DFT results

[r²SCAN+rVV10] bare monoclinic-phase HfO2 (-111) substrate, surface O atom (bonded to 2 Hf, and to Si of the adsorbate; 0.2 Å above the adsorbate-free surface's top heavy atom) beside reacted Si2Cl6 (split into Cl4Si2 (on Hf and O) and 2 × Cl (on Hf)), coverage 0.76 per nm² (remark: other products may be lower): shortest O–Hf bond length = 2.21 angstrom, largest bond length d(O–Hf) = 2.28 angstrom, O(surface)-Si(adsorbate) bond distance = 1.61 angstrom